| Formula | Space group | Functional | Remark | Formation energy per atom [eV atom⁻¹] |
|---|---|---|---|---|
| Hg₄SnSe₂Te₃ | Cm | AM05 | doubtful: it includes the strain energy of another functional's geometry | -0.2 |
| ZnCaSrAs₂ | Cmc2₁ | rev-vdW-DF2 | doubtful: it includes the strain energy of another functional's geometry | -1.0 |
| zircon-type VScO₄ | - | DFT (PBEsol) | - | -3.0 |
| Ba₂F₅ | Ibam | SOGGA | - | -3.3 |
| Ti2CoPtNi2Zn2 | C222 | DFT (PBEsol) | - | -0.5 |
| Cu₂RhSc | P4/mmm | TM | - | -0.4 |
| InSr₃O | Pm3̄m | DFT (LDA) | - | -1.5 |
| Cu₄PtTa | F4̄3m | BLYP | - | -0.2 |
| MgScAlS4 | Imma | PET-OMAD-S (machine-learned potential) | - | -1.5 |
| WTi | P4/nmm | hybrid DFT (HSE06) | doubtful: it includes the strain energy of another functional's geometry | 0.1 |
| Sc4Ga3N7 | R3m | r2SCAN+SOC | doubtful: it includes the strain energy of another functional's geometry | -1.3 |
| Pt₃Ge | I4/mcm | DFT (PBEsol) | - | -0.3 |
| Ca2Se3 | I41md | SOGGA | - | -1.4 |
| AuMgSr₂ | Amm2 | WC | - | -0.4 |
| LiPd₂Ca₂ | Immm | hybrid DFT (HSE06) | - | -0.7 |
| In₂Cd₂O₅ | R3m | DFT (r2SCAN) | - | -1.5 |